DFT results

## Fe13Ir3 (P4/mmm)
r2SCAN meta-GGA results
elongation of the equilibrium shape: 1.004
flatness of the equilibrium shape: 1
mean surface energy of the equilibrium shape: 2.62 J/m²
formation energy of a 5 nm particle: 0.118 eV per atom
sphericity of the equilibrium shape: 0.98